Calculated properties

DD-PBE0 on HSE06 geometries gives substitutional copper on the gallium site in wurtzite GaN (P6₃mc) (charge +1, spin 3/2, about C3v symmetry, nucleus: Ga with 4 N at 1.94 to 1.96 Å, 5.2 Å from the atom with the most spin) a nuclear quadrupole coupling constant (NQCC) of gallium-69 of 5.79 MHz and an integrated spin magnetization in the atom's Voronoi volume of -0.001 electrons. r2SCAN on HSE06 geometries predicts that As on O's site in β-Ga2O3 (C2/m) (charge +2, spin 1/2, on the O site with 3 Ga at a mean 1.91 Å, about C1 symmetry, nucleus: Ga with 5 O at 1.91 to 2.07 Å and 1 As at 2.48 Å, 2.48 Å from the atom with the most spin) (remark: this charge is never the stable one) has a nuclear quadrupole coupling constant (NQCC) of gallium-69 of -11.3 MHz and an integrated spin magnetization in the atom's Voronoi volume of 0.063 electrons. PBEsol on HSE06 geometries gives the complex formed by a fluorine interstitial and substitutional aluminum on the gallium site in InGaZnO₄ (P2/m) (Ga and Zn ordered in rows, charge +2, spin 3/2, about C1 symmetry, nucleus: Ga with 5 O at 1.89 to 2.10 Å, 4.38 Å from the atom with the most spin) a nuclear quadrupole coupling constant (NQCC) of gallium-69 of 8.52 MHz and an integrated spin magnetization in the atom's Voronoi volume of -0.006 electrons.